Calculations on AgI-IV with r2SCAN meta-GGA yield a r2SCAN gap without SOC of 1.79 eV. Experiment gives AgI (phase not stated) a band gap of 2.8 eV (298 K).

With r2SCAN meta-GGA, we obtain for orthorhombic LiB<sub>6</sub>O<sub>9</sub>F (Pna2<sub>1</sub>) a r2SCAN gap without SOC of 7.20 eV.

With r2SCAN meta-GGA, we obtain for monoclinic CdInGaTe<sub>2</sub>Se<sub>2</sub> (C2) a r2SCAN gap without SOC of 1.45 eV.

With r2SCAN meta-GGA, we obtain for ZnIn2Te3Se (P1) a r2SCAN gap without SOC of 1.31 eV.

With r2SCAN meta-GGA, we obtain for trigonal AgTaTeO<sub>6</sub> (P-31c) a r2SCAN gap without SOC of 1.10 eV.

Calculations on monoclinic Cs<sub>2</sub>CeIn<sub>2</sub>As<sub>4</sub> (C2/m) with r2SCAN meta-GGA yield a r2SCAN gap without SOC of 0.64 eV.

Calculations on C18H30F2O2P2 (P-1) with r2SCAN meta-GGA yield a r2SCAN gap without SOC of 3.19 eV.

With r2SCAN meta-GGA, we obtain for monoclinic Fr<sub>5</sub>KH<sub>6</sub> (C2/m) a r2SCAN gap without SOC of 2.35 eV.